With r2SCAN+rVV10, we obtain for a surface Ta atom (bonded to H and 10 Ta; level with the adsorbate-free surface's top heavy atom) beside reacted AlMe2Cl (split into C2H5Al (on Ta), H (on Ta) and Cl (on Ta)) on bare Ta(110) (coverage 0.81 per nm²) (remark: other products may be lower) a tantalum–hydrogen bond length of 1.90 angstrom, a lower end of the Ta–Ta bond-length range of 2.75 angstrom and a largest bond length d(Ta–Ta) of 3.30 angstrom.